Computed values

formula	symmetry	system	theory	remark	net spin moment of the cell [μB]
Ti3FePd12	P-6m2	neutral B interstitial defect, supercell of 48 atoms	DFT-PBEsol	doubtful	13.29